{"compound": "diamond cubic Si", "space_group": "Fd-3m", "system": "Zn on Si's site next to interstitial O, charge -1, spin 1/2, about Cs symmetry, nucleus: Si with 4 Si at 2.32 to 2.37 Å, 2.32 Å from the atom with the most spin, mean of 2 alike", "method": "DD-PBE0 on HSE06 geometries", "remark": "the isotropic part lacks core polarization", "isotropic ²⁹Si hyperfine coupling a [MHz]": -21.6, "axial ²⁹Si hyperfine coupling b (A∥ = a + 2b) [MHz]": -3.00}